DFT results

formula, theory, binding energy [meV/Å²], spacing [Å], interface dipole [eV]
vertical PtTe₂/MoS₂ heterostructure of monolayers, r²SCAN+rVV10, 16.13, 3.549, -0.096